DFT results

MgCd3HgTe5(100) surface (No. 44), d_slab = 7.0 Å
functional: MACE-MPA-0 (machine-learned potential)
E_surf: 0.19 J/m^2

CuPt-ordered GaAlAs2(11-20) surface, d_slab = 6.1 Å
functional: PBE+D3(BJ)
remark: doubtful: it includes the strain energy of another functional's geometry
E_surf: 0.91 J/m^2

rock salt HfC(001) surface, d_slab = 4.6 Å
functional: vdW-DF2
remark: doubtful: it includes the strain energy of another functional's geometry
E_surf: 1.62 J/m^2
experimental value: HfC (phase not stated): mean surface energy = 2.13 J/m² (1723 K, multiphase equilibrium)

HfZrAs4(100) surface (No. 31), d_slab = 5.5 Å
functional: DFT (PBEsol)
E_surf: 1.46 J/m^2

α-GaF3(10-10) surface, d_slab = 4.3 Å
functional: DFT (PBE)
remark: doubtful: it includes the strain energy of another functional's geometry
E_surf: 0.35 J/m^2

AgAlSSe (Cc), (010) surface, 4.1 Å film
functional: DFT (r2SCAN)
remark: doubtful: it includes the strain energy of another functional's geometry
E_surf: 0.38 J/m^2

CdSiN2 (R3m), (11-20) surface, 6.3 Å film
functional: DFT (PBE)
remark: doubtful: it includes the strain energy of another functional's geometry
E_surf: 0.30 J/m^2

Zr2InC MAX phase(10-10) surface (No. 194), d_slab = 11.5 Å
functional: SevenNet-l3i5 (machine-learned potential)
E_surf: 1.47 J/m^2

SrLi4CTe (R3m), (11-20) surface, 10.6 Å film
functional: PET-OMAD-S (machine-learned potential)
remark: doubtful: the cells may differ in a second way, such as a distortion that only some of them made, so their differences needn't come from the stated change
E_surf: 0.34 J/m^2

KMgBi(100) surface (No. 129), d_slab = 9.7 Å
functional: BLYP
E_surf: 0.31 J/m^2

roquesite (CuInS2), (110) slab, d_slab = 3.9 Å
functional: PBE+D4
remark: doubtful: it includes the strain energy of another functional's geometry
E_surf: 0.57 J/m^2

CaGa3Si (I4mm), (100) surface, 9.0 Å film
functional: PET-OMat-S (machine-learned potential)
E_surf: 0.46 J/m^2

TiAu3 (I4/mmm), (100) surface, 4.3 Å film
functional: PET-OMat-S (machine-learned potential)
E_surf: 1.01 J/m^2

PtNiAl2(100) surface (No. 31), d_slab = 6.2 Å
functional: DFT (PBE)
E_surf: 1.59 J/m^2

TiO2-II(100) surface (No. 60), d_slab = 9.1 Å
functional: DFT (PBEsol)
E_surf: 1.30 J/m^2
experimental value: TiO2 (rutile, P42/mnm): mean surface energy = 2.2 J/m² (anhydrous surface)

CdZnTe2(11-20) surface (No. 156), d_slab = 6.6 Å
functional: r2SCAN+D3(BJ)
remark: doubtful: it includes the strain energy of another functional's geometry
E_surf: 0.36 J/m^2

WMoSi4(110) surface (No. 12), d_slab = 11.9 Å
functional: DFT (PBE)
E_surf: 2.16 J/m^2

Ti2SiGe (C2/m), (100) surface, 11.1 Å film
functional: DFT (PBEsol)
remark: doubtful: it includes the strain energy of another functional's geometry
E_surf: 1.25 J/m^2

Si3C2Ge(100) surface (No. 119), d_slab = 9.8 Å
functional: PET-OMat-S (machine-learned potential)
E_surf: 1.09 J/m^2

PdNiSi4 (R-3m), (11-20) surface, 7.9 Å film
functional: DFT (PBEsol)
E_surf: 1.09 J/m^2

W2Mo5(001) surface (No. 12), d_slab = 15.5 Å
functional: DFT (PBEsol)
E_surf: 3.69 J/m^2

IrPtSi2(010) surface (No. 26), d_slab = 6.0 Å
functional: PET-OMat-S (machine-learned potential)
E_surf: 1.63 J/m^2

Pb3S2Se (P-3m1), (11-20) surface, 4.2 Å film
functional: BLYP
remark: doubtful: it includes the strain energy of another functional's geometry
E_surf: 0.02 J/m^2

BaPtSi3(100) surface (No. 107), d_slab = 6.6 Å
functional: AM05
remark: doubtful: it includes the strain energy of another functional's geometry
E_surf: 1.03 J/m^2

In4GaTe5 (C2/m), (100) surface, 18.6 Å film
functional: DFT (r2SCAN)
remark: doubtful: it includes the strain energy of another functional's geometry
E_surf: 0.28 J/m^2

CoNiB2(100) surface (No. 31), d_slab = 5.9 Å
functional: DFT (PBEsol)
E_surf: 3.17 J/m^2

Sn2CGe (P63mc), (10-10) surface, 16.9 Å film
functional: DFT (PBEsol)
E_surf: 0.45 J/m^2

Ba2BiTaO6 (C2/m), (010) surface, 6.1 Å film
functional: SevenNet-0 (machine-learned potential)
E_surf: 0.46 J/m^2

Tl3InGa2C3(10-10) surface (No. 189), d_slab = 16.0 Å
functional: DFT (PBEsol)
E_surf: 1.06 J/m^2

Y4CdAs4S (R3m), (11-20) surface, 4.5 Å film
functional: PET-MAD-S 1.6 (machine-learned potential)
E_surf: 0.22 J/m^2

NiAs-type TiAs(11-20) surface, d_slab = 7.2 Å
functional: PET-OMat-S (machine-learned potential)
E_surf: 1.23 J/m^2

CsTaTe3(10-10) surface (No. 194), d_slab = 20.7 Å
functional: PET-OMat-S (machine-learned potential)
E_surf: 0.04 J/m^2